First-principles data

According to hybrid DFT (HSE06), a (101̄0)-oriented CdSe₄Sn₃ surface (R3̄m) (3.6 Å slab) has a calculated Eg^dir of 0.542 eV.
At the optPBE-vdW level, a (11-20) film of KIrS2 (about 11 Å thick (on the ordered crystal's own axes), with Cs for the outermost K) shows a calculated Eg^dir of 0.453 eV.
According to hybrid DFT (HSE06), a (001)-oriented tetragonal NbO₄Y surface (I4₁/a) (13.6 Å slab) has a calculated Eg^dir of 5.547 eV. Experimentally, bulk NbO4Y (C2/c) has an optical gap of 4.4 eV (luminescence excitation spectrum).
According to DFT (r2SCAN), a (010)-oriented CMgN₂ surface (Pnma) (8.1 Å slab) has a calculated Eg^dir of 4.055 eV.
According to DFT-PBEsol, a (112̄0)-oriented ordered In₀.₈Al₀.₂P₀.₈Sb₀.₂ surface (Cm) (8.4 Å slab) has a calculated Eg^dir of 1.225 eV.
According to DFT (r2SCAN), CuGePS (R3m) (remark: doubtful: the gap is so narrow that the bands may be crossed or inverted) has a calculated Eg^dir of 0.086 eV.
At the hybrid DFT (HSE06) level, a (100)-oriented O₆TiZr₂ surface (P4₂/mnm) (4.8 Å slab) shows a calculated Eg^dir of 5.449 eV.
According to DFT (r2SCAN), Ba2H3I (P-3m1) has a calculated Eg^dir of 3.131 eV.
At the DFT (r2SCAN) level, a (112̄0)-oriented ordered In₀.₅Al₀.₅P₀.₅Sb₀.₅ surface (P3m1) (4.2 Å slab) shows a calculated Eg^dir of 2.022 eV.
According to hybrid DFT (HSE06), a (112̄0)-oriented ordered Hg₀.₂₅Zn₀.₇₅S₀.₇₅Se₀.₂₅ surface (R3m) (7.8 Å slab) has a calculated Eg^dir of 2.632 eV.
At the hybrid DFT (HSE06) level, a (112̄0)-oriented Br₆LiRb₂Rh surface (P3̄m1) (14.5 Å slab) shows a calculated Eg^dir of 2.864 eV.
At the hybrid DFT (HSE06) level, a (010)-oriented AsGa₃NSb surface (Cm) (7.6 Å slab) shows a calculated Eg^dir of 1.694 eV.
According to TASK, a (010)-oriented ordered Cs₀.₅Rb₀.₅InO surface (Cm) (3.6 Å slab) (remark: doubtful: the cells may differ in a second way, such as a distortion that only some of them made, so their differences needn't come from the stated change) has a calculated Eg^dir of 2.828 eV.
At the HSE06@PBE level, BiGe₂Sb₃Te₈ (Pm) shows a calculated Eg^dir of 0.452 eV.
According to hybrid DFT (HSE06), a (110)-oriented Mg₂O₇V₂ surface (C2/m) (10.1 Å slab) has a calculated Eg^dir of 4.635 eV.
According to HISS, a (112̄0)-oriented ordered Cd₀.₂₅Hg₀.₇₅Te surface (R3m) (6.9 Å slab) has a calculated Eg^dir of 1.790 eV.
According to DFT (LDA), a (010)-oriented Cu₂GeHgSSe₃ surface (Cm) (16.1 Å slab) has a calculated Eg^dir of 0.209 eV.
At the HISS level, a (010)-oriented In₅N₂P₃ surface (Cm) (5.8 Å slab) shows a calculated Eg^dir of 1.871 eV.
At the HISS level, a (112̄0)-oriented ordered CdSe₀.₇₅Te₀.₂₅ surface (R3m) (10.9 Å slab) shows a calculated Eg^dir of 2.228 eV.
At the rMS-RPBEl level, a (112̄0)-oriented Al₂In₃N₂P₃ surface (R3m) (3.8 Å slab) shows a calculated Eg^dir of 2.011 eV.
At the LAK level, Rb₂Se₄Sn₂Sr (C2/m) shows a calculated Eg^dir of 1.093 eV.
At the DFT (r2SCAN) level, a (112̄0)-oriented ordered Cd₀.₇₅Zn₀.₂₅S₀.₅Te₀.₅ surface (P3m1) (8.5 Å slab) shows a calculated Eg^dir of 2.023 eV.
According to hybrid DFT (HSE06), a (112̄0)-oriented Ba₂PdSe surface (R3̄m) (4.6 Å slab) has a calculated Eg^dir of 1.488 eV.
According to HSE06+D3, a two-dimensional (2D) nanosheet of NiO₂ (R3̄m) (1 layer thick) has a calculated Eg^dir of 3.292 eV and a harmonic mean of the directional hole effective masses of 1.566 m₀.
At the DFT (r2SCAN) level, a slab model of the (112̄0) surface of BRbS₂ (thickness ~8 Å, K replacing the outermost Rb atoms) shows a calculated Eg^dir of 3.180 eV.
According to DFT-PBEsol, the (11-20) surface of InSiO3 (P-31m) (4.8 Å film) has a calculated Eg^dir of 2.410 eV.
According to HISS+SOC, the (010) surface of HfTi2SiO8 (Cmm2) (9.7 Å film) has a calculated Eg^dir of 3.484 eV.
According to DFT (LDA), a (100)-oriented LiRbSe surface (P4/nmm) (6.8 Å slab) has a calculated Eg^dir of 1.848 eV.
At the hybrid DFT (HSE06) level, Cs₂H₄Ni (I4/mmm) shows a calculated Eg^dir of 2.908 eV.
At the hybrid DFT (HSE06) level, a (001)-oriented Te₄Zr₅ surface (I4/m) (3.8 Å slab) shows a calculated Eg^dir of 0.247 eV.
At the SCAN+rVV10 level, a (112̄0)-oriented HLuTe surface (P6̄m2) (5.8 Å slab) shows a calculated Eg^dir of 1.239 eV.
At the hybrid DFT (HSE06) level, a slab model of the (100) surface of BaCuFS (with a thickness of about 8 Å) shows a calculated Eg^dir of 2.901 eV.